According to PBEsol, orthorhombic WSnO4 (Pnna, No. 52) ((010)-plane biaxial strain: +1.2%) has a strain-induced change in total energy of 1.631 meV/atom and an average in-plane stress (tensile positive) of 1.882 GPa.
At the PBE level, orthorhombic ZrTa3Ge4 (Pmm2, No. 25) shows an E_f of -0.21 eV atom⁻¹.
According to PBE, tetragonal TaRuCo2 (P4/mmm, No. 123) (shear strain of +1.8% between the [110] and [001] directions) has a min. optical phonon freq. at Γ (imag. as negative) of 134.4 1/cm.
At the PET-MAD-S 1.6 (machine-learned potential) level, monoclinic IrPtSi2 (P2_1/m, No. 11) ((100)-plane biaxial strain: -1.5%) shows a mean atomic volume of 14.4 A^3/atom.
According to MACE-MPA-0 (machine-learned potential), PbZrO2Se (P4/mmm) (at 2.5 GPa) (remark: without LO-TO splitting) has an ω_max(Γ) of 386 1/cm.
At the LDA level, 1T-MnO2 (P-3m1, No. 164) (remark: doubtful: it includes the strain energy of another functional's geometry) shows a total energy with respect to the Pnma structure of 64.51 meV/atom.
At the PBE+rVV10L level, tetragonal Sr2AlNbO6 (P4/mmm, No. 123) (with the lattice vectors of Sr2RuNbO6) shows a computed bandgap of 0.56 eV.
According to LDA, tetragonal Sc2O2Se (I4/mmm, No. 139) has a computed bandgap of 1.12 eV.
According to PBE, orthorhombic In2TeO3 (Pma2, No. 28) (remark: doubtful: the gap is so narrow that the bands may be crossed or inverted) has a computed lowest direct bandgap of 0.363 eV.
According to PBE+D3(BJ), orthorhombic W2Se3Te (Imm2, No. 44) (-1.5% (010) biaxial strain, out-of-plane dimension fixed) has an average nearest-neighbor distance of 2.559 angstrom, a distance from selenium to the closest atom in its first coordination shell of 2.524 angstrom and a maximum first-shell bond length around selenium of 2.538 angstrom.
At the MACE-MPA-0 (machine-learned potential) level, rhombohedral TaWCo3Cu (R3m, No. 160) shows a min. optical phonon freq. at Γ (imag. as negative) of 19.78 1/cm.
According to AM05, cubic Ba2SrIrO6 (Fm-3m, No. 225) (remark: not the ground state) has a net magnetic moment μ of 0.27 μ_B/atom.
At the PBE0@PBE level, a sheet of Mo2Se3Te (remark: doubtful) shows an ionisation energy of 5.87 eV.
According to PET-OMat-S (machine-learned potential), tetragonal FeCoB2 (I-4m2, No. 119) has a second-order elastic constant C44 of 167.5 GPa.
At the PBEsol level, tetragonal In2PAs (P-4m2, No. 115) (at a pressure of 2 GPa) shows a mean atomic volume of 26.4 A^3/atom.
At the PBE level, orthorhombic HfTa3Si4 (Pmmm, No. 47) shows a density of electronic states g(E) within roughly 0.2 eV on either side of the Fermi level of 0.418 states/eV per atom.